Computed values

## a shorted capacitor of polar (Pca21) Hf0.5Zr0.5O2 (001) between W(110) electrodes, 8 cation planes thick, ordered alloy, bcc W strained to fit the film, abrupt single-domain model, polarization counted from cubic fluorite, polarized from bottom to top, with one added H atom between cation planes 2 and 3 from the bottom, one per 79 Å², neutral cell
PBEsol with a finer k-mesh on r2SCAN+rVV10 geometries results
remark: not checked against measurements
uncorrected formation energy of the extra H referenced to H₂ at 0 K: 0.90 eV